DFT results

crystal & symmetry & case & functional & remark & result \\
\hline
isolated neutral Ru–W atom pair & - & state: lowest found, energy reference: free atoms & scalar-relativistic r2SCAN & not checked against measurements; lacks spin-orbit coupling, which matters here & interaction energy (1.8 Å apart) -2.272 eV; interaction energy (2 Å apart) -3.640 eV \\
adsorbed layer of CH3O on Si-terminated Mo5Si3(110) & - & in-plane cell area 1.01 nm² & rev-vdW-DF2 & not checked against measurements; the surface itself rearranges; may be far too high, as forms that rebuild the surface were set aside & mean formation energy per adsorbate (12.9 per nm², against CH4(g), H2O(g) and H2(g)) 0.96 eV \\
near-interfacial V_O defect containing 2 added H atoms, a-Al2O3 on a-InGaZn4O7 & - & depth in a-InGaZn4O7 = 6.4 Å, relative to interface 1 & HISS & one site in one model; shallow levels aren't counted; the passivant doesn't stay bonded at the defect; a nearby site is lower; a lower state of another sort isn't counted; includes a wider rearrangement of the stack & stable charge with the Fermi level at the VBM of amorphous InGaZn4O7 4 e; stable charge with the Fermi level at the CBM of amorphous InGaZn4O7 0.00 e \\
OH-terminated amorphous SiO2 (4.1 OH nm⁻²) & - & band of the Si-O stretch of OH bonded to Si (mixed with the motion of the slab's own bonds; bend of OH bonded to Si; one mode per cell) at the reacting site after the step O-H* + O-SiCl3* → (O)2SiCl2* + HCl (earlier: SiCl4 binds at O-H and loses Cl as HCl), in-plane cell area of 1.5 nm² & rev-vdW-DF2 & not checked against measurements; one small patch, and a learned potential made the glass; the product may have lower forms & infrared intensity (per cell, field normal to the surface) 12 km/mol \\
gas-phase reaction Hf(NEt2)(OMe)3 → Hf(OMe)3 + NEt2 & - & - & a collision-limit estimate on ωB97M-V//PBE0-D3(BJ) & not checked against measurements & log10 of an upper bound on the high-pressure rate constant in s⁻¹ (200 °C) -20.0; log10 of an upper bound on the high-pressure rate constant in s⁻¹ (300 °C) -12.7; log10 of an upper bound on the high-pressure rate constant in s⁻¹ (400 °C) -7.7 \\
gas-phase reaction Te(iPr)2 + H2O → Te(iPr)(OH) + C3H8 & - & - & ωB97M(2)//PBE0-D3(BJ) & not checked against measurements & reaction enthalpy at 298 K 26.0 kJ/mol \\
amorphous In-Ga-Zn oxide (In:Ga:Zn = 2:1:1) & - & O atom (bonded to 4 In; 3.04 Å from the defect) at interstitial H (charge -1; as a hydroxyl; nearest metals In at 2.4 Å, In at 2.6 Å, Zn at 2.6 Å, In at 2.6 Å and In at 3.3 Å) & r²SCAN & such values missed their lab check; a learned potential made the glass; it may ionize in a larger cell; metals trap two of the electrons, and in HSE06 such forms are almost never as stable as charge +1 & quadrupole coupling C_Q of ¹⁷O -2.67 MHz; field-gradient asymmetry η 0.59 \\
reaction Ru(C6H6)(chd)* → Ru(cyclo[CH2CHCHCHCHCH])(C6H6)* + H* on Ru(0001) precovered with 10.1 H per nm² & - & 1.59 nm² cell, chd: 1,3-cyclohexadiene & harmonic transition-state theory on RPBE//rev-vdW-DF2 & the search may have missed a lower arrangement of the layer; may be too fast, as any rise to the separated fragments isn't counted; the reactant is unbound in this method, so this means little & log10 of the forward rate constant in s⁻¹ (200 °C) 5.5; log10 of the forward rate constant in s⁻¹ (300 °C) 6.7; log10 of the forward rate constant in s⁻¹ (400 °C) 7.6 \\
gas-phase dissociation CH2NHMe → CH2=NH + CH3 & - & parent molecule: methylaminomethyl radical & B2GP-PLYP-D3(BJ)//ωB97X-D3(BJ) & not checked against measurements & bond dissociation energy at 0 K 0.82 eV \\
Cl impurity at the Σ9 (221)[1-10] symmetric tilt grain boundary in face-centered cubic Ir & - & X_Ir substitutional at the GB, distance to GB plane 0.7 Å, one X atom per 0.89 nm² & r²SCAN & this method missed its lab check & segregation energy from a substitutional site in bulk Ir (negative if bound) -1.49 eV \\
solid Sn(Me)Cl3 & - & molecular crystal, space group Pna21 & rev-vdW-DF2 & this method missed its lab check on differences between like compounds; melting and decomposition are ignored; this method overstates metal-organics' vapor pressures, on average over tenfold; this functional's sublimation energies depend on the pseudopotentials & log10 of the vapor pressure in Pa (-25 °C) 0.2; log10 of the vapor pressure in Pa (25 °C) 2.6; log10 of the vapor pressure in Pa (75 °C) 4.3; sublimation temperature at a vapor pressure of 1 Torr 287 K \\
Si(100)-(2×1), with one OH and one H on each dimer, and every OH on the same side of the row & - & inhibitor layer of (dimethylamino)trimethylsilane (bound by SiMe3(NMe2) + H* → SiC3H9* + C2H7N), 1.18 nm² cell, 0.8 molecules per nm² & r2SCAN+rVV10 & - & fraction of the surface covered by the molecules' van der Waals spheres 0.27; diameter of the widest opening 8.3 Å; mean height of the molecules' top atoms above the surface 3.7 Å \\
gaseous SiCpCl2 & - & name: dichloro(cyclopentadienyl)silicon & ωB97M-V//ωB97X-D3(BJ) & - & Si 3p share of the orbital emptied by vertical ionization 41 %; Cl 3p share of the orbital emptied by vertical ionization 23 %; Si 3s share of the orbital emptied by vertical ionization 19 %; C 2p share of the orbital emptied by vertical ionization 9 %; share of the orbital emptied by vertical ionization that lies outside the free atoms' occupied shells 5 %; root-mean-square radius of the orbital emptied by vertical ionization 1.8 Å \\
gaseous tris(tert-butoxy)(hydroxy)silane (Si(OH)(OtBu)3) & - & Si atom (bonded to 4 O), isolated-molecule calculation & PBEsol ΔSCF on r2SCAN+rVV10 geometries & - & core-level Si 2p3/2 binding energy (from the vacuum level, calibrated to one measured line) 107.34 eV; core-level Si 2p3/2 binding-energy shift (relative to Si bonded to 4 H in gaseous SiH4) 0.24 eV \\
amorphous phase of InGaZnO4 (270 K/ps quench) & - & Zn atom (bonded to 4 O; 2.86 Å from the defect) at interstitial H (charge -1; as a hydroxyl; nearest metals Zn at 2.4 Å, Zn at 2.5 Å, Ga at 2.5 Å, Zn at 2.9 Å and Zn at 3.1 Å) & LAK on r2SCAN geometries & such values missed their lab check; a learned potential made the glass; metals trap two of the electrons, and in HSE06 such forms are almost never as stable as charge +1 & quadrupole coupling C_Q of ⁶⁷Zn -23.9 MHz \\
the aqueous oxidation of the Si-Si bond of Si(SiH3)F2-SiH3 (a cluster model of silicon) by HOCl & - & 3 further explicit waters, etchant at 1 mol/L, multistep oxidation & r2SCAN-D4/SMD//B3LYP-D4 & this method missed its lab check; the change with temperature is unreliable & log10 of the Eyring rate per bond in s⁻¹ (80 °C, 1 mol/L of etchant) 7.9 \\
Ru3ScC & Pm-3m & structure optimized with r2SCAN & GGA-PBEsol & - & ballistic conductance per area (across the (001) plane) 0.648 ×10¹⁵ S/m²; ballistic conductance per area (across the (110) plane) 0.587 ×10¹⁵ S/m²; ballistic conductance per area (across the (111) plane) 0.596 ×10¹⁵ S/m² \\
gas-phase dipolar dissociation e⁻ + Fe(CO)2(NO) → Fe(CO)(NO)⁻ + CO⁺ + e⁻ & - & - & r2SCAN-D4//ωB97X-D3(BJ) & not checked against measurements & thermochemical threshold energy at 0 K 14.53 eV \\
a shorted capacitor of tetragonal (P4mm) BaTiO3 (001) between Pt(001) electrodes & - & 25 cation planes thick, ending in TiO2, fcc Pt strained to fit the film, abrupt single-domain model, planes counted from the interface that the polarization points away from & r2SCAN+rVV10 & not checked against measurements & mean cation Bader charge in cation plane 7 2.29 e; mean cation Bader charge in cation plane 8 1.56 e; mean cation Bader charge in cation plane 9 2.29 e; mean cation Bader charge in cation plane 10 1.56 e; mean cation Bader charge in cation plane 11 2.29 e; mean cation Bader charge in cation plane 12 1.56 e \\
Zr2Si & I4/mcm & Zr self-interstitial (Zr_i) & r²SCAN & - & relaxation volume (192-site supercell) 26.2 Å³; distance from the defect atom to the nearest Zr atom 2.48 Å \\
bare Al(111) slab & - & N atom (bonded to 2 H, and to 2 Al of the surface) of intact adsorbed NH2, adsorbate coverage of 0.91 per nm² & RPBE ΔSCF on r2SCAN+rVV10 geometries & its lab check passed, but had no case like this & core-level N 1s binding energy (from the Fermi level, calibrated to one measured line) 398.71 eV \\
the aqueous cleavage of the Si-Si bond of SiH-Si at a corner of a ten-atom cage cut from silicon and capped with H, as on a (111) face (a cluster model of silicon) by water & - & 3 further explicit waters, in pure water, associative path & PBE0-D3(BJ)/SMD//B3LYP-D4 & this method missed its lab check; the change with temperature is unreliable & log10 of the Eyring rate per bond in s⁻¹ (80 °C, in pure water) -7.9; log10 of the Eyring rate per bond in s⁻¹ (160 °C, in pure water) -5.6 \\
the gas-phase dissociation MoCp(CO)2(NO)⁻ → MoCp(CO)(NO)⁻ + CO & - & - & ωB97M-V//ωB97X-D3(BJ) & not checked against measurements & dissociation energy at 0 K 1.36 eV \\
splitting of chemisorbed CH3Br into adsorbed CH3 and a bromine adatom on Si-terminated C54-type TiSi2(111) & - & - & r2SCAN+rVV10//rev-vdW-DF2 & not checked against measurements & reaction energy (each species adsorbed separately) -1.37 eV \\
gas-phase dissociation Si(OMe)2 → Si(OMe) + OCH3 & - & - & ωB97M-V//ωB97X-D3(BJ) & not checked against measurements & bond dissociation energy at 0 K 4.81 eV \\
baddeleyite-type HfO2 & - & pair made of F incorporated on the O sublattice and a vacancy on the O sublattice (F_O–V_O), charge 0, spin 1/2, on the O site with 4 Hf at a mean 2.20 Å and the O site with 3 Hf at a mean 2.08 Å, about C1 symmetry, nucleus: O with 4 Hf at 2.11 to 2.25 Å, 3.92 Å from the atom with the most spin & PBEsol on HSE06 geometries & - & isotropic ¹⁷O hyperfine coupling a -3.67 MHz; axial ¹⁷O hyperfine coupling b (A∥ = a + 2b) -3.36 MHz; quadrupole coupling eQVzz/h of ¹⁷O -1.35 MHz; net spin on the atom (in its Voronoi cell) 0.048 electrons \\
Si–O bond scission in Si(CH3)(OH)2–OH (low-k SiCOH cluster model) by HF together with H3O⁺ in water & - & explicit solvation by 3 extra waters, 1 molar etchant in preassociated form, associative channel & DLPNO-CCSD(T)/CBS//B3LYP-D4 plus ωB97M-V/SMD solvation & this method missed its lab check; the change with temperature is unreliable & log10 of the Eyring rate per bond in s⁻¹ (80 °C, 1 mol/L of preassociated etchant) 0.3 \\
electron-impact ion-pair formation from gas-phase InHI2 giving InI2⁺ and H⁻ & - & - & CCSD(T)//ωB97X-D3(BJ) & not checked against measurements & thermochemical threshold energy at 0 K 9.34 eV \\
amorphous In-Zn-O with In:Zn = 2:1 & - & O atom (bonded to 2 In and 1 Zn; to 3 In and 1 Zn without the defect; 2.64 Å from the defect) at interstitial H (charge -1; as H on metal; nearest metals In at 1.8 Å, In at 1.9 Å, Zn at 2.9 Å, In at 3.0 Å and Zn at 3.4 Å) & HSE06 on r2SCAN geometries & such values missed their lab check; a learned potential made the glass; usually not the lowest form at this charge & quadrupole coupling C_Q of ¹⁷O -2.40 MHz \\
the reaction N2H4* + Cl* → NH2NH* + HCl* on Rh(111) & - & - & harmonic transition-state theory on rev-vdW-DF2 & this method missed its lab check on barriers & log10 of the forward rate constant in s⁻¹ (200 °C, per site at unit coverages) -1.4; log10 of the forward rate constant in s⁻¹ (300 °C, per site at unit coverages) 1.1; log10 of the forward rate constant in s⁻¹ (400 °C, per site at unit coverages) 2.9; log10 of the backward rate constant in s⁻¹ (300 °C, per site at unit coverages) 8.6 \\
the gas-phase dissociation AlMeI⁺ → AlI + CH3⁺ & - & - & ωB97M-V//ωB97X-D3(BJ) & not checked against measurements & dissociation energy at 0 K 4.53 eV \\
an isolated pair of neutral H and Zn atoms & - & lowest electronic state found, relative to the separate atoms & scalar-relativistic r2SCAN & not checked against measurements & interaction energy (0.25 Å apart) 407.2 eV; interaction energy (0.3 Å apart) 261.9 eV; interaction energy (0.35 Å apart) 174.9 eV; interaction energy (0.4 Å apart) 121.1 eV; interaction energy (0.45 Å apart) 86.52 eV; interaction energy (0.5 Å apart) 63.48 eV \\